{"compound": "Ca2GaTaO6", "space_group": "P21/m", "method": "r2SCAN", "volume [Å³ per atom]": 11.6}
{"compound": "InAsSe", "space_group": "Pnma", "system": "interstitial F (F_i)", "method": "the study of a defect in DD-RSH-CAM (with r2SCAN+rVV10's lattice and size correction)", "defect's donor level by DD-RSH-CAM, below the conduction-band bottom [eV]": 0.52, "defect's acceptor level by DD-RSH-CAM, above the valence-band top [eV]": 0.80, "defect's deepest level by DD-RSH-CAM, from the nearer band edge [eV]": 0.52}
{"compound": "MnPd4", "space_group": "I4/m", "system": "(121) surface", "method": "r2SCAN", "adsorption energy of CO by r2SCAN [eV]": -2.076}
{"compound": "strontium hafnium sulfide (Sr2HfS4)", "space_group": "Pbam", "method": "HSEsol", "volume [Å³ per atom]": 24.2}
{"compound": "yttrium iridium silicide (Y2Ir3Si4)", "space_group": "Cmce", "method": "r2SCAN", "energy of formation [eV per atom]": -1.00}
{"compound": "sodium zirconium nitride (Na2ZrN2)", "space_group": "P-3m1", "method": "r2SCAN", "density [g/cm³]": 3.15, "energy above competing phases [meV/atom]": 127, "cohesive energy [eV/atom]": 4.34, "states at Fermi level [per eV per atom]": 0.24}
{"compound": "Ca5Al2Si2N8", "space_group": "Pbcn", "method": "r2SCAN", "shear modulus [GPa]": 82, "Young's modulus [GPa]": 206}
{"compound": "rubidium lead oxide (Rb2Pb2O3)", "space_group": "I213", "method": "r2SCAN with spin-orbit coupling", "spin splitting at the valence edge in r2SCAN [meV]": 0.000, "linear coefficient of the valence edge's spin splitting in r2SCAN [eV Å]": 0.02, "share of Rashba's pattern in the valence edge's spins in r2SCAN [%]": 0.00, "spin splitting at the conduction edge in r2SCAN [meV]": 33, "linear coefficient of the conduction edge's spin splitting in r2SCAN [eV Å]": 0.56}
{"compound": "Hf3C2O", "space_group": "C2/m", "method": "r2SCAN+rVV10", "bulk modulus [GPa]": 236}
{"compound": "magnesium zinc nitride (Mg8ZnN6)", "space_group": "C222", "system": "(111) facet", "method": "r2SCAN", "remark": "perhaps lowered by a distortion", "surface energy [J/m²]": 0.93}
{"compound": "calcium scandium oxide (CaSc2O4)", "space_group": "Fd-3m", "method": "r2SCAN+U, scaled to measurement", "energy of Mn²⁺'s emission from r2SCAN+U [eV]": 2.60}
{"compound": "GeTe7S8O32", "space_group": "P1", "method": "HSE06", "calculated band gap [eV]": 4.23}
{"compound": "lead tin telluride (Pb3SnTe4)", "space_group": "P4/mmm", "method": "HSEsol", "calculated least direct gap [eV]": 0.54, "density [g/cm³]": 7.93, "energy above competing phases [meV/atom]": 6}
{"compound": "magnesium mercury selenide (MgHg2Se3)", "space_group": "Imm2", "system": "(010) facet", "method": "r2SCAN+rVV10", "semilocal electron affinity [eV]": 5.58, "semilocal ionisation energy [eV]": 6.07}
{"compound": "Mn-Fe compound MnFe8", "space_group": "Fmmm", "method": "r2SCAN", "net moment [μB per atom]": 0.00}
{"compound": "Na2Cu2ThSe4", "space_group": "C2/m", "method": "r2SCAN", "volume [Å³ per atom]": 23.4}
{"compound": "calcium cadmium oxide (CaCdO2)", "space_group": "Pnma", "method": "r2SCAN", "energy of formation [eV per atom]": -2.16}
{"compound": "Fe-Ni compound FeNi8", "space_group": "I4/mmm", "system": "(110) facet", "method": "r2SCAN", "surface energy [J/m²]": 2.59}
{"compound": "La5SbTe4", "space_group": "I4/mmm", "method": "r2SCAN+rVV10", "calculated band gap [eV]": 0.00}
{"compound": "magnesium indium tin oxide (Mg16InSn15O48)", "space_group": "R3", "method": "r2SCANh", "volume [Å³ per atom]": 11.2}
{"compound": "Ba2O(SeO4)", "space_group": "P21/c", "method": "PBEsol", "volume [Å³ per atom]": 18.4}
{"compound": "Ba5ScO6", "space_group": "C2/m", "method": "r2SCAN", "volume [Å³ per atom]": 18.8}
{"compound": "ordered Ge0.75Si0.25O2(10-10) surface", "space_group": "P3221", "method": "r2SCAN", "remark": "perhaps lowered by a distortion", "surface energy [J/m²]": 1.55}
{"compound": "tin vanadium oxide (SnV4O12)", "space_group": "C2", "method": "r2SCAN+U", "net moment [μB per atom]": 0.00}
{"compound": "beta1-K2UF6(10-11) surface", "method": "r2SCAN+rVV10", "remark": "may be polar", "surface energy [J/m²]": 0.59}
{"compound": "antiperovskite La3AlN", "space_group": "Pm-3m", "method": "r2SCAN+rVV10", "density [g/cm³]": 5.79, "energy above competing phases [meV/atom]": -62, "cohesive energy [eV/atom]": 5.15, "states at Fermi level [per eV per atom]": 0.46}
{"compound": "YBiOSe2", "space_group": "P4/nmm", "method": "r2SCAN+D4", "bulk modulus [GPa]": 64}
{"compound": "Sr2InN", "space_group": "Cmcm", "method": "r2SCAN", "shear modulus [GPa]": 25, "Young's modulus [GPa]": 62}
{"compound": "NbO(AsO4)", "space_group": "P4/n", "method": "an optimally tuned hybrid with spin-orbit coupling", "calculated band gap [eV]": 5.30}
{"compound": "copper manganese oxide (CuMnO3)", "space_group": "P-1", "system": "(001) facet", "method": "r2SCAN", "ionization potential [eV]": 6.17}
{"compound": "BiGeTe3", "space_group": "R-3", "system": "start: HSE06", "method": "G₀W₀@HSE06", "least direct gap by G0W0 from HSE06 [eV]": 0.71, "excess of the least direct gap over the band gap by G0W0 from HSE06 [eV]": 0.00}
{"compound": "SrMg5Ge2", "space_group": "Immm", "system": "(121) surface", "method": "LDA", "work function [eV]": 3.79}